elementary step H$_2$(ads) + Cl(ads) → HCl(ads) + H(ads) on Ru(0001) by RPBE//rev-vdW-DF2 (remark: not checked against measurements) => reaction energy (each species adsorbed separately) 1.13 eV